compound, space group, experiment, functional, E_f [eV atom⁻¹]
CuAl, Pmma, "CuAl (η2, C2/m): formation enthalpy = -0.207 eV/atom", SevenNet-0 (machine-learned potential), -0.22
InB3P4, P-4m2, -, LDA, -0.14
wurtzite aluminum phosphide, P63mc, "AlP (F-43m): formation enthalpy = -166.5 kJ/mol, or -0.8628 eV/atom (single crystal, 298 K)", PET-OMAD-S (machine-learned potential), -0.56
AlGaScN3, P3m1, -, PBEsol, -1.17